A Zn atom (bonded to 4 O at 1.92 to 2.00 Å) in amorphous Ga-Zn oxide (Ga:Zn = 1:2) (defect-free, quenched sample 2) was studied in DFT-r2SCAN (remark: such values missed their lab check; a learned potential made the glass), where its ⁶⁷Zn quadrupole coupling constant (C_Q) equals 16.8 MHz and its EFG asymmetry parameter η equals 0.75. A Zn atom (bonded to 4 O; 3.58 Å from the defect) at interstitial H (charge -1; as H on metal; nearest metals Zn at 1.6 Å, Ga at 2.4 Å, Zn at 2.8 Å, Zn at 2.9 Å and Zn at 3.0 Å) in amorphous In-Ga-Zn oxide (In:Ga:Zn = 1:3:6) was studied in HSE06 on r2SCAN geometries (remark: such values missed their lab check; a learned potential made the glass; usually not the lowest form at this charge), where its ⁶⁷Zn quadrupole coupling constant (C_Q) equals 32.8 MHz. A Zn atom (bonded to 4 O at 1.92 to 2.00 Å) in amorphous InGaZnO_x (In/Ga/Zn molar ratio 5/1/6) (defect-free, quenched sample 3) was studied in DFT-r2SCAN (remark: such values missed their lab check; a learned potential made the glass), where its ⁶⁷Zn quadrupole coupling constant (C_Q) equals 10.7 MHz and its EFG asymmetry parameter η equals 0.75. Within DFT-r2SCAN, a Zn atom (bonded to 4 O; 3.70 Å from the defect) at an O vacancy (charge 0; the missing O was bonded to 4 Zn; nearest metals Zn at 1.5 Å, Zn at 1.9 Å, Zn at 2.2 Å, Zn at 2.3 Å and Zn at 3.3 Å) in amorphous In-Zn oxide (In:Zn = 1:3) (remark: such values missed their lab check; a learned potential made the glass; includes a lasting rearrangement of the glass; the sign means little, as η is near 1) is found to have a ⁶⁷Zn quadrupole coupling constant (C_Q) of 22.3 MHz and an EFG asymmetry parameter η of 0.96. Within HSE06 on r2SCAN geometries, a Zn atom (bonded to 3 O; to 4 O without the defect; 2.52 Å from the defect) at an O vacancy (charge +2; the missing O was bonded to 1 Ga and 2 Zn; nearest metals Zn at 2.4 Å, Zn at 2.5 Å, Ga at 3.0 Å, Zn at 3.6 Å and Zn at 3.6 Å) in amorphous InGaZnO_x (In/Ga/Zn molar ratio 1/1/2) (remark: such values missed their lab check; a learned potential made the glass) is found to have a ⁶⁷Zn quadrupole coupling constant (C_Q) of 48.8 MHz. A Zn atom (bonded to 5 O at 2.00 to 2.12 Å) in amorphous In-Ga-Zn oxide (In:Ga:Zn = 1:1:4) (defect-free, quenched sample 1) was studied in LAK on r2SCAN geometries (remark: such values missed their lab check; a learned potential made the glass), where its ⁶⁷Zn quadrupole coupling constant (C_Q) equals 14.8 MHz. Within HSE06 on r2SCAN geometries, a Zn atom (bonded to 4 O at 1.89 to 2.14 Å) in amorphous InGaZnO_x (In/Ga/Zn molar ratio 4/2/3) (defect-free, quenched sample 1) (remark: such values missed their lab check; a learned potential made the glass) is found to have a ⁶⁷Zn quadrupole coupling constant (C_Q) of 30.5 MHz. Within HSE06 on r2SCAN geometries, a Zn atom (neighbours O at 1.91, 1.94 and 2.03 Å; H at 1.64 Å; nearest metal Zn at 2.99 Å; 1.64 Å from the defect) at an O vacancy holding one H (charge -1; as H on metal; the missing O was bonded to 2 Ga and 2 Zn; nearest metals Ga at 1.3 Å, Zn at 1.8 Å, Zn at 2.1 Å, Zn at 3.2 Å and Zn at 3.4 Å) in amorphous Ga-Zn oxide (Ga:Zn = 1:1) (remark: such values missed their lab check; a learned potential made the glass; metals trap two of the electrons, and in HSE06 such forms are almost never as stable as charge +1) is found to have a ⁶⁷Zn quadrupole coupling constant (C_Q) of 16.9 MHz and an EFG asymmetry parameter η of 0.83. A Zn atom (bonded to 4 O; 3.19 Å from the defect) at interstitial H (charge +1; as a hydroxyl; nearest metals Zn at 2.5 Å, In at 2.5 Å, In at 2.7 Å, In at 2.7 Å and In at 2.8 Å) in amorphous In-Zn oxide (In:Zn = 1:2) was studied in LAK on r2SCAN geometries (remark: such values missed their lab check; a learned potential made the glass), where its ⁶⁷Zn quadrupole coupling constant (C_Q) equals 36.8 MHz. A Zn atom (bonded to 5 O at 1.91 to 2.47 Å) in amorphous phase of InGaZnO4 (270 K/ps quench) (defect-free, quenched sample 1) was studied in HSE06 on r2SCAN geometries (remark: such values missed their lab check; a learned potential made the glass), where its ⁶⁷Zn quadrupole coupling constant (C_Q) equals 25.3 MHz. Within HSE06 on r2SCAN geometries, a Zn atom (bonded to 4 O; 3.06 Å from the defect) at an O vacancy holding two H (charge +2; as one H on metal and a hydroxyl; the missing O was bonded to 4 In; nearest metals In at 1.9 Å, In at 2.2 Å, In at 2.3 Å, In at 2.3 Å and Zn at 3.5 Å) in amorphous InZnO_x (In/Zn = 1/1) (remark: such values missed their lab check; a learned potential made the glass) is found to have a ⁶⁷Zn quadrupole coupling constant (C_Q) of -25.6 MHz. A Zn atom (bonded to 5 O at 1.99 to 2.44 Å) in amorphous InGaZnO_x (In/Ga/Zn molar ratio 2/2/1) (defect-free, quenched sample 6) was studied in LAK on r2SCAN geometries (remark: such values missed their lab check; a learned potential made the glass), where its ⁶⁷Zn quadrupole coupling constant (C_Q) equals -16.9 MHz. A Zn atom (bonded to 4 O at 1.98 to 2.08 Å) in amorphous InGaZnO_x (In/Ga/Zn molar ratio 2/1/1) (defect-free, quenched sample 5) was studied in HSE06 on r2SCAN geometries (remark: such values missed their lab check; a learned potential made the glass), where its ⁶⁷Zn quadrupole coupling constant (C_Q) equals 12.9 MHz. Within HSE06 on r2SCAN geometries, a Zn atom (bonded to 4 O; 3.99 Å from the defect) (the lower in coupling of 2 such) at interstitial H (charge -1; as H on metal; nearest metals Zn at 1.6 Å, Zn at 1.7 Å, Zn at 2.7 Å, Zn at 2.7 Å and Zn at 2.8 Å) in amorphous InZnO_x (In/Zn = 1/5) (remark: such values missed their lab check; a learned potential made the glass; usually not the lowest form at this charge) is found to have a ⁶⁷Zn quadrupole coupling constant (C_Q) of 20.5 MHz. Within LAK on r2SCAN geometries, a Zn atom (bonded to 4 O at 1.94 to 1.99 Å) in amorphous InGaZnO_x (In/Ga/Zn molar ratio 3/1/2) (defect-free, quenched sample 1) (remark: such values missed their lab check; a learned potential made the glass) is found to have a ⁶⁷Zn quadrupole coupling constant (C_Q) of 10.4 MHz. Within r2SCAN with semicore states, a Zn atom (bonded to 4 O at 1.89 to 1.98 Å) in amorphous InGaZnO_x (In/Ga/Zn molar ratio 10/1/1) (defect-free, quenched sample 3) (remark: such values missed their lab check; a learned potential made the glass) is found to have a ⁶⁷Zn quadrupole coupling constant (C_Q) of -15.3 MHz.